tetragonal Ti4VN4 (space group No. 87) by r2SCAN+D3(BJ) -> formation enthalpy -1.79 eV per atom
tetragonal Cs2InBr5 (space group No. 123) by PET-MAD-S 1.6 (machine-learned potential) -> formation enthalpy -1.71 eV per atom
tetragonal CuInSnSe4 (space group No. 82) by r2SCAN -> formation enthalpy -0.50 eV per atom
CoCuInSb (space group Pmn21) by HSE06 -> formation enthalpy 0.17 eV per atom
orthorhombic Ta4Mo3Ir (space group No. 47) by rVV10 (remark: doubtful: it includes the strain energy of another functional's geometry) -> formation enthalpy -0.30 eV per atom
hexagonal ScPd2Ga (space group No. 194) by r2SCAN+D3(BJ) -> formation enthalpy -0.88 eV per atom
orthorhombic Sr2GdO4 (space group No. 55) by MACE-MPA-0 (machine-learned potential) -> formation enthalpy -2.91 eV per atom
tetragonal TiTa2NbC4 (space group No. 99) by r2SCAN -> formation enthalpy -0.84 eV per atom